Simulation summary

crystal, symmetry, method, ρλ along the worst axis [×10⁻¹⁶ Ω m²]
As3NTi5, "P63/mcm, hexagonal", r²SCAN, 26.4